DFT results

SevenNet-l3i5 (machine-learned potential) gives Al5Cu2Ag2Rh (Cm, monoclinic) (+1.5% shear, axes [001] and [010]) an energy difference ΔE with respect to the unstrained lattice of 0.220 meV atom⁻¹ and a shear stress τ of 0.303 GPa.
SevenNet-l3i5 (machine-learned potential) gives ordered Sn0.25Ge0.25Si0.5O2 (C2, monoclinic) (+2% uniaxial deformation along [100]) an energy difference ΔE with respect to the unstrained lattice of 0.601 meV atom⁻¹ and a uniaxial tensile stress (negative in compression) of 0.602 GPa.
LAK predicts that ordered Hf0.5Ti0.5N (P4/mmm, tetragonal) (+2% biaxial (001) strain at constant perpendicular cell length) (remark: doubtful) has an energy difference ΔE with respect to the unstrained lattice of 17.91 meV atom⁻¹.
PBE predicts that La2InAl2Sb (Imm2) (-2% biaxial strain in the (001) plane) has an energy difference ΔE with respect to the unstrained lattice of 6.626 meV atom⁻¹ and an avg. in-plane stress (+ = tension) of -1.908 GPa.
PBE gives GeO2 (germanium oxide) (I-4m2, tetragonal) ((100) in-plane biaxial strain of -1%) an energy difference ΔE with respect to the unstrained lattice of 0.637 meV atom⁻¹ and an avg. in-plane stress (+ = tension) of -0.438 GPa.
PBE+D3(BJ) predicts that wurtzite indium(III) antimonide ((11-20) in-plane biaxial strain of +0.5%) has an energy difference ΔE with respect to the unstrained lattice of 0.342 meV atom⁻¹ and an avg. in-plane stress (+ = tension) of 0.366 GPa.
PET-OMat-S (machine-learned potential) predicts that t-hafnium dioxide (uniaxial [001] strain of +2%, laterally clamped) has an energy difference ΔE with respect to the unstrained lattice of 3.569 meV atom⁻¹ and a uniaxial tensile stress (negative in compression) of 4.833 GPa.
PBE+D3(BJ) predicts that ZnHgI4 (P-4m2) (-1.2% biaxial strain in the (001) plane) has an energy difference ΔE with respect to the unstrained lattice of 0.930 meV atom⁻¹ and an avg. in-plane stress (+ = tension) of -0.337 GPa.
MACE-MPA-0 (machine-learned potential) gives Al8As7Sb (Pm) (+1.2% uniaxial strain along [010]) an energy difference ΔE with respect to the unstrained lattice of 0.921 meV atom⁻¹ and a uniaxial tensile stress (negative in compression) of 1.036 GPa.
PBE+D3 gives cubic cesium lead trifluoride ((001) in-plane biaxial strain of +0.75%) an energy difference ΔE with respect to the unstrained lattice of 0.773 meV atom⁻¹ and an avg. in-plane stress (+ = tension) of 0.699 GPa.
PET-OMAD-S (machine-learned potential) predicts that MgCd2ZnS4 (P3m1) (+0.5% biaxial strain in the (0001) plane) has an energy difference ΔE with respect to the unstrained lattice of 0.356 meV atom⁻¹ and an avg. in-plane stress (+ = tension) of 0.500 GPa.
GFN1-xTB (tight binding) gives Ti4C3 (R-3m, rhombohedral) (+3% biaxial (10-10) strain at constant perpendicular cell length) (remark: doubtful: it relaxed to a cell whose proportions differ from the given one's by over 8%) an energy difference ΔE with respect to the unstrained lattice of 26.17 meV atom⁻¹ and an avg. in-plane stress (+ = tension) of 9.489 GPa.